Calculated properties

Within GGA-PBE, the (11-20) surface of hcp Pt (space group P63/mmc) (5.5 Å film) is found to have an avg. NN distance rNN of 2.546 Å, a vertical distance between the film's topmost and bottommost nuclei of 3.726 Å and a minimum interatomic distance of 2.546 Å.
Within GGA-PBEsol, the (111) surface of Au (space group Im-3m) (8.4 Å film) is found to have a computed band gap of 0.0 eV. Measurements on bulk Au (Fm-3m) find a band gap of 0 eV (a metal, no gap).
Within PET-OMat-S (machine-learned potential), TaMoN2(10-10) (space group P-3m1) (d_slab = 7.4 Å) is found to have a surface energy σ of 1.9 J/m^2.
Within GGA-PBE, a neutral beryllium antisite on the zinc site in BeZnS2 (space group P3m1) ((0001)-oriented, in-plane biaxial strain of -3%, supercell size 36 atoms) is found to have a mean outward relaxation of the nearest neighbours around the defect of -0.167 Å and a largest displacement of a host atom of 0.198 Å.
Within MACE-MPA-0 (machine-learned potential), Ga8PN5As2 (space group Imm2) is found to have a mean atomic volume of 15 Å³/atom.
A neutral Al vacancy in InGa2Al3P6 (space group P31m) (36-atom cell, from the pure elements) was studied in BLYP (remark: doubtful: it includes the strain energy of another functional's geometry), where its E_f equals 4.9 eV.
The (10-11) surface of Ta2NbC3 (space group P-62m) (7.5 Å film) was studied in GGA-PBEsol, where its avg. NN distance rNN equals 2.059 Å, its vertical distance between the film's topmost and bottommost nuclei equals 6.764 Å and its minimum interatomic distance equals 1.982 Å.
Within PW91, a nanosheet of Pt3Se4S2 (remark: doubtful: it includes the strain energy of another functional's geometry) is found to have a formation energy of -0.4 eV per atom.
CoCu(11-20) (space group P-6m2) (d_slab = 6.1 Å) was studied in GGA-PBEsol, where its total magnetic moment per atom equals 0.9 μB per atom.
Within GGA-PBE, a sheet of AsSbBr3I3 (remark: doubtful) is found to have a CBM depth below vacuum of 4.2 eV.
Within LDA (VWN), germanium(0001) (space group P6_3/mmc) (d_slab = 17.4 Å) (remark: doubtful: it includes the strain energy of another functional's geometry) is found to have a surface energy σ of 0.5 J/m^2. Experiment gives Ge (Fd-3m) a surface energy of 1.06 J/m² ({111} implied).
Substitutional phosphorus on the selenium site in Li2Mg3As2Se (space group P4/mmm) (1-in-4 replacement) was studied in PET-OMAD-S (machine-learned potential), where its ΔE_sub equals 1.4 eV.